{"compound": "amorphous Ga2O3", "system": "Ga atom (bonded to 4 O at 1.83 to 1.95 Å), defect-free, quenched sample 5", "method": "LAK on r²SCAN geometries", "remark": "such values missed their lab check; a learned potential made the glass", "⁷¹Ga C_Q [MHz]": 19.5}
{"compound": "a-GaZnO (Ga:Zn = 1:1)", "system": "Ga atom (bonded to 4 O; 3.36 Å from the defect) at an O vacancy holding one H (charge -1; as H on metal; the missing O was bonded to 2 Ga and 1 Zn; nearest metals Ga at 1.4 Å, Ga at 2.0 Å, Zn at 2.0 Å, Ga at 3.3 Å and Ga at 3.5 Å)", "method": "r2SCAN", "remark": "such values missed their lab check; a learned potential made the glass; metals trap two of the electrons; includes a lasting rearrangement of the glass", "⁷¹Ga C_Q [MHz]": 18.7, "EFG asymmetry parameter η": 0.48}
{"compound": "amorphous Ga-Zn oxide (Ga:Zn = 5:1)", "system": "Ga atom (bonded to 4 O at 1.82 to 1.91 Å), defect-free, quenched sample 4", "method": "LAK on r²SCAN geometries", "remark": "such values missed their lab check; a learned potential made the glass", "⁷¹Ga C_Q [MHz]": 15.8}
{"compound": "a-InGaO (In:Ga = 1:2)", "system": "Ga atom (bonded to 5 O; 3.26 Å from the defect) at an O vacancy holding one H (charge +1; as H on metal; the missing O was bonded to 1 In and 2 Ga; nearest metals Ga at 1.8 Å, Ga at 1.9 Å, In at 2.1 Å, Ga at 3.0 Å and Ga at 3.3 Å)", "method": "LAK on r²SCAN geometries", "remark": "such values missed their lab check; a learned potential made the glass", "⁷¹Ga C_Q [MHz]": 11.6}
{"compound": "In-Ga-Zn oxide (amorphous, 1:4:1 metal atomic ratio)", "system": "Ga atom (bonded to 5 O at 1.86 to 2.09 Å), defect-free, quenched sample 6", "method": "LAK on r²SCAN geometries", "remark": "such values missed their lab check; a learned potential made the glass", "⁷¹Ga C_Q [MHz]": 20.2}
{"compound": "amorphous Ga-Zn oxide (Ga:Zn = 2:1)", "system": "Ga atom (bonded to 4 O; 3.10 Å from the defect) at an O vacancy holding two H (charge +2; as one H on metal and a hydroxyl; the missing O was bonded to 2 Ga and 1 Zn; nearest metals Ga at 1.7 Å, Zn at 2.0 Å, Ga at 2.5 Å, Zn at 2.9 Å and Ga at 3.1 Å)", "method": "LAK on r²SCAN geometries", "remark": "such values missed their lab check; a learned potential made the glass; includes a lasting rearrangement of the glass", "⁷¹Ga C_Q [MHz]": 11.1}
{"compound": "amorphous In-Ga oxide (In:Ga = 1:5)", "system": "Ga atom (neighbours O at 1.84, 1.90 and 1.90 Å; H at 1.53 Å; nearest metal Ga at 3.00 Å; 1.53 Å from the defect) at interstitial H (charge -1; as H on metal; nearest metals Ga at 1.5 Å, Ga at 2.7 Å, Ga at 2.9 Å, In at 3.2 Å and Ga at 3.3 Å)", "method": "HSE06 on r²SCAN geometries", "remark": "such values missed their lab check; a learned potential made the glass; usually not the lowest form at this charge; includes a lasting rearrangement of the glass", "⁷¹Ga C_Q [MHz]": -29.0, "EFG asymmetry parameter η": 0.67}